Compound; Space group; Method; Remark; Result; experiment
ordered Nb₀.₄Ta₀.₆C; R3m, #160; PET-OMAD-S (machine-learned potential); -; "elastic stiffness constant C11 258.6 GPa; elastic stiffness constant C12 364.3 GPa; elastic stiffness constant C13 66.76 GPa; elastic stiffness constant C33 188.6 GPa; elastic stiffness constant C44 81.84 GPa"; -
MgTiO3; P4mm; GGA-PBEsol; doubtful: the cell is unstable against strain in DFT; "elastic stiffness constant C11 174.5 GPa; elastic stiffness constant C12 37.81 GPa; elastic stiffness constant C13 47.39 GPa; elastic stiffness constant C33 69.05 GPa; elastic stiffness constant C44 -155.0 GPa"; -
Li₂SbBiO₆; R3, #146; MACE-MPA-0 (machine-learned potential); -; "elastic stiffness constant C11 176.9 GPa; elastic stiffness constant C12 79.50 GPa; elastic stiffness constant C13 12.84 GPa; elastic stiffness constant C33 87.84 GPa; elastic stiffness constant C44 2.92 GPa"; -
Cu2WO4; Fd-3m; GGA-PBEsol; doubtful: the cell is unstable against strain in DFT; "elastic stiffness constant C11 97.08 GPa; elastic stiffness constant C12 137.3 GPa; elastic stiffness constant C44 18.78 GPa"; -
TlScF₄; P4/mmm, #123; GGA-PBEsol; doubtful: the cell is unstable against strain in DFT; "elastic stiffness constant C11 164.9 GPa; elastic stiffness constant C12 9.48 GPa; elastic stiffness constant C13 12.89 GPa; elastic stiffness constant C33 74.02 GPa; elastic stiffness constant C44 -28.42 GPa"; -
TaWCN; R3m, #160; SevenNet-0 (machine-learned potential); -; "elastic stiffness constant C11 261.7 GPa; elastic stiffness constant C12 251.9 GPa; elastic stiffness constant C13 139.9 GPa; elastic stiffness constant C33 120.0 GPa; elastic stiffness constant C44 -0.89 GPa"; -
indium; I4/mmm, #139; PET-OMat-S (machine-learned potential); -; "elastic stiffness constant C11 55.92 GPa; elastic stiffness constant C12 18.28 GPa; elastic stiffness constant C13 30.95 GPa; elastic stiffness constant C33 48.89 GPa; elastic stiffness constant C44 22.05 GPa"; C11 = 45.4 GPa (body-centered tetragonal, single crystal, 298 K, adiabatic), C12 = 40.06 GPa (tetragonal, single crystal, 300 K, adiabatic), C13 = 40.5 GPa (single crystal, 293 K), C33 = 45.2 GPa (body-centered tetragonal, single crystal, 298 K, adiabatic), C44 = 6.51 GPa (single crystal, 300 K)
SnCd₂ZnO₄; P3m1, #156; MACE-MPA-0 (machine-learned potential); -; "elastic stiffness constant C11 83.98 GPa; elastic stiffness constant C12 89.19 GPa; elastic stiffness constant C13 75.22 GPa; elastic stiffness constant C33 120.2 GPa; elastic stiffness constant C44 -164.8 GPa"; -